Simulation summary

compound	system	method	remark	result
P2 adsorbed on Al-terminated γ-TiAl(110)	-	RPBE//rev-vdW-DF2	the same calculation in rev-vdW-DF2 missed its lab check	formation energy (against PH3(g) and H2(g)) -2.41 eV
substitutional F at the O site in a-InGaZnO with In:Ga:Zn = 1:3:6	O site originally coordinated by two Ga (1.87, 1.92 Å), Zn (2.02 Å) and In (2.42 Å), E_F at the CBM, referenced to ½F2 and ½O2	HISS	a learned potential made the glass; not checked against measurements; one site in one model; may include the glass's own relaxation; the ion has left its site, so it's more like an interstitial near a neutral vacancy	formation energy (charge -1) 0.33 eV
atomic H on Si-terminated PtSi(011) (axes b < a < c)	-	rev-vdW-DF2	this method missed its lab check	formation energy (against H2(g)) -0.64 eV
CH3CNHCH3 adsorbed on Rh(111)	-	RPBE//rev-vdW-DF2	the same calculation in rev-vdW-DF2 missed its lab check	formation energy (against CH4(g), NH3(g) and H2(g)) 3.31 eV